With TPSS, we obtain for Al3P2Sb (space group P3m1) (-1.6% uniaxial strain along [11-20]) a V/N of 23.3 A^3/atom.
Calculations on CuNiY2 (space group #38) with r2SCAN meta-GGA yield an E_f of -0.33 eV/atom.
Calculations on NiPd2 (space group #139) with vdW-DF-C09 yield a density of electronic states g(E) within roughly 0.2 eV on either side of the Fermi level of 1.544 states/eV per atom, an avg. Fermi velocity vF of 2.752 10⁵ m/s, a spin polarization ratio near the Fermi energy of -72.20 % and a maximum spin magnetic moment on a single atom of 0.869 Bohr magnetons.
Calculations on Al4NiPtRh2 (space group #166) ([1-100]–[0001] shear strain: +4.5%) with HSE06 hybrid DFT yield a calculated band-gap energy of 0.00 eV.
Calculations on MnRb2Cl4Br2 (space group #139) (in the unit cell of K2MnCl4Br2) with HSE06 hybrid DFT yield a calculated band-gap energy of 1.36 eV.
Calculations on TaMoN2 (space group P321) with WC (remark: doubtful: it includes the strain energy of another functional's geometry) yield an E_f of -0.84 eV/atom.
With r2SCAN meta-GGA, we obtain for Fe3Si (triiron silicide) (space group #225) (-1.6% [001] uniaxial strain) a calculated band-gap energy of 0.00 eV. As measured, unstrained Fe3Si (Fm-3m) has a band gap of 0 eV (metallic, no gap).
Calculations on B2ClBr5 (space group #6) (at a pressure of 2 GPa) with rVV10 (remark: without LO-TO splitting) yield a highest-frequency Γ mode without LO–TO splitting of 852 1/cm.
Calculations on Al2AgSc3 (space group #123) with r2SCAN-L (remark: doubtful) yield a density of electronic states g(E) within roughly 0.2 eV on either side of the Fermi level of 0.629 states/eV per atom.
Calculations on Zn2Sc (space group #191) with HSEsol yield a density of electronic states g(E) within roughly 0.4 eV on either side of the Fermi level of 0.483 states/eV per atom and a frequency of the highest optical mode at Γ in the computed cell of 253.3 1/cm.
With DFT (PBEsol), we obtain for Ag3ZrSc2 (space group #123) a wavenumber of the lowest-lying optical phonon at the Brillouin zone centre (negative if imaginary) of 75.47 1/cm.
Calculations on ZnHg2Se2Te (space group #119) with HSE06 hybrid DFT yield a V/N of 29.0 A^3/atom.
Calculations on Y3InO6 (space group R3) with DFT-LDA (remark: doubtful: it includes the strain energy of another functional's geometry) yield a ΔE_mix vs. R-3c In2O3 and R-3c Y2O3 of 17.26 meV per atom.
With SevenNet-0 (machine-learned potential), we obtain for Ni4PdSc (space group #216) a V/N of 13.0 A^3/atom.
With HSE06 hybrid DFT, we obtain for Cu2NiSc3 (space group #65) (at a pressure of 8 GPa) a calculated band-gap energy of 0.00 eV.
With HSE06 hybrid DFT, we obtain for AlNi6Zr (space group #123) ((110) plane strained biaxially by -3%) a density of electronic states g(E) within roughly 0.2 eV on either side of the Fermi level of 0.410 states/eV per atom, a strain energy Es of 22.83 meV per atom and an average in-plane stress (σxx + σyy)/2 (tensile > 0) of -10.47 GPa.
With DFT (PBEsol), we obtain for SnGe4 (space group R3m) (+0.8% uniaxial strain along [0001]) a V/N of 25.3 A^3/atom.
With PBEsol+D3(BJ), we obtain for SiC (carborundum) (space group #44) a calculated min. direct gap of 1.532 eV. Experiment gives SiC (cubic, F-43m) a smallest direct gap of 6.0 eV (300 K).
With DFT (PBEsol), we obtain for WMo3O12 (space group #8) (at a pressure of 2 GPa) (remark: without LO-TO splitting) a highest-frequency Γ mode without LO–TO splitting of 1021 1/cm.
With DFT-LDA, we obtain for Mo2VHf2 (space group #166) a density of electronic states g(E) within roughly 0.2 eV on either side of the Fermi level of 1.121 states/eV per atom.
Calculations on In2Co2LaB (space group #123) with SOGGA yield an E_f of -0.25 eV/atom.
Calculations on IrNi3 (space group Pm-3m) with DFT (PBEsol) yield a room-temperature resistivity of 7.4 μΩ·cm.
With HISS+SOC, we obtain for LiAg2AsSe4 (space group #82) a calculated band-gap energy of 1.87 eV.
Calculations on In2NP (space group #156) with r2SCAN meta-GGA (remark: without LO-TO splitting) yield a highest-frequency Γ mode without LO–TO splitting of 540 1/cm.
Calculations on Al3BN2P2 (space group #115) ((001) plane strained biaxially by +1.6%) with HISS (remark: without LO-TO splitting) yield a highest-frequency Γ mode without LO–TO splitting of 757 1/cm.
With HSE06 hybrid DFT, we obtain for In3AsS3 (space group #8) (+1.5% [001] uniaxial strain) an a of 13.78 Å, a lattice parameter b of 4.069 Å, a lattice constant c of 7.274 Å, a mass per unit volume of 4.260 g cm⁻³, a ⟨dNN⟩ of 2.473 Å and a minimum distance from In to its nearest neighbors of 2.397 Å.
Calculations on Ge7Si3 (space group R3m) with DFT (PBEsol) yield a V/N of 21.9 A^3/atom.
With r2SCAN meta-GGA, we obtain for MgCdZnO3 (space group P3m1) (at 10 GPa) an a of 3.225 Å, a lattice constant c of 8.229 Å, a mass per unit volume of 5.602 g cm⁻³, a ⟨dNN⟩ of 1.955 Å, a minimum distance from Cd to its nearest neighbors of 2.131 Å and a maximum distance from Cd to its first-shell neighbors of 2.149 Å.
With PET-OMat-S (machine-learned potential), we obtain for Mn2Ba3S6 (space group #139) an isotropic shear modulus μ (Hill approximation) of 20.42 GPa, a Hill Young's modulus EH of 53.66 GPa, an elastic stiffness coefficient c11 of 75.01 GPa, an elastic stiffness coefficient c12 of 45.92 GPa, an elastic stiffness coefficient c13 of 28.69 GPa and an elastic stiffness coefficient c33 of 76.42 GPa.
Calculations on Sn2PtCaSi (space group #107) with HSE06 hybrid DFT yield a density of electronic states g(E) within roughly 0.2 eV on either side of the Fermi level of 0.192 states/eV per atom, an isotropic shear modulus μ (Hill approximation) of 31.62 GPa, a Hill Young's modulus EH of 84.08 GPa, an elastic stiffness coefficient c11 of 116.7 GPa, an elastic stiffness coefficient c12 of 54.94 GPa and an elastic stiffness coefficient c13 of 68.60 GPa.
Calculations on VScB4 (space group #191) with PET-MAD-S 1.6 (machine-learned potential) yield an isotropic shear modulus μ (Hill approximation) of 194.6 GPa, a Hill Young's modulus EH of 428.6 GPa, an elastic stiffness coefficient c11 of 461.6 GPa, an elastic stiffness coefficient c12 of 30.81 GPa, an elastic stiffness coefficient c13 of 64.00 GPa and an elastic stiffness coefficient c33 of 374.7 GPa.
Calculations on AsSeBr (space group #156) with rev-vdW-DF2 yield a reciprocal of the direction-averaged inverse hole effective mass of 0.670 m0, an isotropic shear modulus μ (Hill approximation) of 17.11 GPa, a Hill Young's modulus EH of 42.97 GPa, an elastic stiffness coefficient c11 of 80.47 GPa and an elastic stiffness coefficient c12 of 23.44 GPa.